We ran GFN1-xTB (tight binding) on SnSi4Ge5 (I-4m2) and found that its minimum optical phonon frequency ω_min at the Γ point (imaginary modes negative) is 38.37 1/cm.
We ran MACE-MPA-0 (machine-learned potential) on AgCu2Au (P3m1) and found that its minimum optical phonon frequency ω_min at the Γ point (imaginary modes negative) is 42.59 1/cm.
When SiGeC2 (P-6m2) (-2.25% biaxial strain in the (10-10) plane) is calculated with LDA, the minimum optical phonon frequency ω_min at the Γ point (imaginary modes negative) is 44.24 1/cm.
We ran PBEsol on chalcopyrite BeSiAs2 (I-42d) and found that its minimum optical phonon frequency ω_min at the Γ point (imaginary modes negative) is 114.8 1/cm.
We ran PET-OMAD-S (machine-learned potential) on wurtzite InSb and found that its minimum optical phonon frequency ω_min at the Γ point (imaginary modes negative) is 33.07 1/cm.
When Ti3Al (P63/mmc) is calculated with MACE-MPA-0 (machine-learned potential), the minimum optical phonon frequency ω_min at the Γ point (imaginary modes negative) is 125.3 1/cm.
We ran EAM (force field) on Co3Ni4Cu (P2/m) and found that its minimum optical phonon frequency ω_min at the Γ point (imaginary modes negative) is 133.5 1/cm.
When La2ScGaO6 (P4/mmm) is calculated with SevenNet-l3i5 (machine-learned potential), the minimum optical phonon frequency ω_min at the Γ point (imaginary modes negative) is -117.3 1/cm.
When In2Ga3As5 (I-4m2) (+2.25% uniaxial strain along [110]) is calculated with MACE-MPA-0 (machine-learned potential), the minimum optical phonon frequency ω_min at the Γ point (imaginary modes negative) is 48.01 1/cm.
When PbSnO3 (P4mm) is calculated with PBEsol, the minimum optical phonon frequency ω_min at the Γ point (imaginary modes negative) is -63.25 1/cm, the mean high-frequency relative permittivity is 5.922, the n_∞ (orientational average) is 2.433 and the n_e − n_o is -0.085.
When a nanosheet of MoS2 (-2.4% biaxial strain in its plane) is calculated with RPBE, the minimum optical phonon frequency ω_min at the Γ point (imaginary modes negative) is 276.1 1/cm.
When Cd2SSe (P-4m2) is calculated with PBE, the minimum optical phonon frequency ω_min at the Γ point (imaginary modes negative) is 44.39 1/cm.
When RuNiSi2 (P2_1) is calculated with PBEsol, the minimum optical phonon frequency ω_min at the Γ point (imaginary modes negative) is 143.9 1/cm.
When TaWMo2N2 (P21/m) is calculated with SevenNet-0 (machine-learned potential), the minimum optical phonon frequency ω_min at the Γ point (imaginary modes negative) is 55.67 1/cm.
When SrCaTi2O6 (I-42m) (-3.6% biaxial strain in the (001) plane) is calculated with PBEsol, the minimum optical phonon frequency ω_min at the Γ point (imaginary modes negative) is -132.0 1/cm, the mean high-frequency relative permittivity is 6.292, the n_∞ (orientational average) is 2.508 and the n_e − n_o is -0.056.
We ran GFN1-xTB (tight binding) on Al4AsP3 (P-43m) and found that its minimum optical phonon frequency ω_min at the Γ point (imaginary modes negative) is 97.33 1/cm.
We ran PBEsol on C15 HfZn2 (Fd-3m) and found that its minimum optical phonon frequency ω_min at the Γ point (imaginary modes negative) is 115.3 1/cm.
We ran vdW-DF-cx on hexagonal BN (-1% uniaxial strain along [1-100]) and found that its minimum optical phonon frequency ω_min at the Γ point (imaginary modes negative) is 50.36 1/cm.
We ran r²SCAN on NbP (I4_1md) (-3% biaxial strain in the (110) plane) and found that its minimum optical phonon frequency ω_min at the Γ point (imaginary modes negative) is 189.6 1/cm.
We ran PBE on Mg3P2 (Pn-3m) (-1.5% biaxial strain in the (111) plane) and found that its minimum optical phonon frequency ω_min at the Γ point (imaginary modes negative) is -40.81 1/cm.
We ran PBEsol on Ba2CuO2Cl (R-3m) (+2% biaxial strain in the (0001) plane) and found that its minimum optical phonon frequency ω_min at the Γ point (imaginary modes negative) is 45.67 1/cm, its mean high-frequency relative permittivity is 3.747, its n_∞ (orientational average) is 1.936 and its n_e − n_o is -0.093.
When CdMgSSe (P3m1) is calculated with PET-OMAD-S+D3(BJ) (machine-learned potential), the minimum optical phonon frequency ω_min at the Γ point (imaginary modes negative) is 48.65 1/cm.
We ran PET-OMat-S+D3(BJ) (machine-learned potential) on In3P2As (Cc) and found that its minimum optical phonon frequency ω_min at the Γ point (imaginary modes negative) is 43.34 1/cm.
When Pt3NiAl4 (R3) is calculated with EAM (force field), the minimum optical phonon frequency ω_min at the Γ point (imaginary modes negative) is 51.95 1/cm.
When Y2Sc5InN8 (P4/mmm) is calculated with PBEsol, the minimum optical phonon frequency ω_min at the Γ point (imaginary modes negative) is 40.95 1/cm.
In the lab, unstrained SiO2 (amorphous) shows an electronic permittivity of 2.13 (293 K, square of refractive index). When rutile-type SiO2 (-3% uniaxial strain along [100]) is calculated with PBEsol, the minimum optical phonon frequency ω_min at the Γ point (imaginary modes negative) is 228.2 1/cm and the mean high-frequency relative permittivity is 3.464.
We ran PBEsol on Be3MgS3Se (R3m) and found that its minimum optical phonon frequency ω_min at the Γ point (imaginary modes negative) is 54.49 1/cm, its mean high-frequency relative permittivity is 5.394, its n_∞ (orientational average) is 2.322 and its n_e − n_o is 0.024.
When TaW (Cmmm) (-1.2% biaxial strain in the (001) plane) is calculated with PET-OMat-S (machine-learned potential), the minimum optical phonon frequency ω_min at the Γ point (imaginary modes negative) is 125.5 1/cm.
When Zn2SeTe (R3m) is calculated with optB88-vdW, the minimum optical phonon frequency ω_min at the Γ point (imaginary modes negative) is 42.56 1/cm.
When graphite (C) (P6_3/mmc) is calculated with rev-vdW-DF2, the minimum optical phonon frequency ω_min at the Γ point (imaginary modes negative) is 46.48 1/cm.
When TlRbH2 (P4/mmm) is calculated with r²SCAN, the minimum optical phonon frequency ω_min at the Γ point (imaginary modes negative) is -185.5 1/cm.
When TiSiO4 (I-4) is calculated with PBEsol, the minimum optical phonon frequency ω_min at the Γ point (imaginary modes negative) is 22.09 1/cm, the mean high-frequency relative permittivity is 2.598, the n_∞ (orientational average) is 1.612 and the n_e − n_o is 0.000.